Simulation summary

Within DFT (r2SCAN), ZrTa$_{3}$C$_{2}$ (C2/m) is found to have a mean distance from the Zr site to its 3 nearest neighbours of 2.266 Å.